First-principles data

r2SCAN+rVV10 predicts that anatase TiO2 co-doped with 1 In and 1 V on Ti sites per 8 formula units (lowest arrangement found, stress-free, space group Cmm2) (remark: not checked against measurements) has a shortest lattice constant of 3.699 Å, a middle lattice constant of 3.806 Å, a longest lattice constant of 10.060 Å, a volume per formula unit of 35.41 Å³ and a largest displacement from an ideal site of 0.48 Å.
r2SCAN+rVV10 predicts that 4H-CaTiO3 (SG P31c, σ_ij = 0) (remark: not checked against measurements; the 4H hexagonal cell's phonons weren't tested) has a shortest lattice constant of 5.453 Å, a middle lattice constant of 5.453 Å, a longest lattice constant of 9.430 Å, a volume per formula unit of 60.71 Å³ and a largest displacement from an ideal site of 0.89 Å.
r2SCAN+rVV10 predicts that Mg-substituted TiO2 in the brookite phase (1 Mg replacing Ti, 1 O vacancy, 16-f.u. cell) (most stable arrangement identified, P1 cell fully relaxed at 0 GPa) (remark: not checked against measurements; the brookite cell's phonons weren't tested) has a shortest lattice constant of 5.149 Å, a middle lattice constant of 5.446 Å, a longest lattice constant of 9.171 Å, a volume per formula unit of 32.15 Å³ and a largest displacement from an ideal site of 0.25 Å.
r2SCAN+rVV10 gives In/P-substituted TiO2 with the α-PbO2 crystal structure (1 Ti-site In and 1 Ti-site P per 8 f.u.) (most stable arrangement identified, P1 cell fully relaxed at 0 GPa) (remark: not checked against measurements; the α-PbO2-type cell's phonons weren't tested) a shortest lattice constant of 4.587 Å, a middle lattice constant of 4.818 Å, a longest lattice constant of 5.644 Å, a volume per formula unit of 31.18 Å³ and a largest displacement from an ideal site of 0.58 Å.
r2SCAN+rVV10 predicts that Ce-substituted anatase TiO2 (1 Ce on Ti sites per 8 formula units) (stress-free, space group Cmm2) (remark: not checked against measurements) has a shortest lattice constant of 3.769 Å, a middle lattice constant of 3.848 Å, a longest lattice constant of 10.085 Å, a volume per formula unit of 36.56 Å³ and a largest displacement from an ideal site of 0.57 Å.
r2SCAN+rVV10 predicts that Ce-substituted anatase TiO2 (4 Ce on Ti sites per 8 formula units) (space group P21, single quasi-random configuration, relaxed stress-free cell) (remark: not checked against measurements; the anatase cell is probably only metastable; the anatase cell is partly reconstructed) has a shortest lattice constant of 4.156 Å, a middle lattice constant of 4.156 Å, a longest lattice constant of 9.796 Å, a volume per formula unit of 42.05 Å³ and a largest displacement from an ideal site of 0.79 Å.
r2SCAN+rVV10 predicts that 4H-LaGaO3 (stress-free, space group Cc) (remark: not checked against measurements; the 4H hexagonal cell's phonons weren't tested) has a shortest lattice constant of 5.509 Å, a middle lattice constant of 5.522 Å, a longest lattice constant of 9.178 Å, a volume per formula unit of 60.50 Å³ and a largest displacement from an ideal site of 0.57 Å.
r2SCAN+rVV10 predicts that anatase TiO2 co-doped with 2 In substituting for Ti and 2 interstitial H per 8 formula units (most stable arrangement identified, P1 cell fully relaxed at 0 GPa) (remark: not checked against measurements) has a shortest lattice constant of 3.781 Å, a middle lattice constant of 3.799 Å, a longest lattice constant of 10.196 Å, a volume per formula unit of 36.61 Å³ and a largest displacement from an ideal site of 0.98 Å.